When Au4In2Sb (space group R-3m) is calculated with PBEsol, the formation energy is -0.05 eV/atom.
We ran vdW-DF3-opt1 on Sc2RhGeSi (space group C2/m) (remark: doubtful: it includes the strain energy of another functional's geometry) and found that its formation energy is -1.03 eV/atom.